Simulation summary

We ran r²SCAN+rVV10 on Sr2Cu2NiO2Se2 in I4/mmm and found that its volume is 16.4 Å³/atom.